Simulation summary

BiLaBa2O6 (P21/c, No. 14) / r2SCAN / volume 17.1 Å³/atom
GeIr4Te7 (R3, No. 146) / r2SCAN / bulk modulus 126 GPa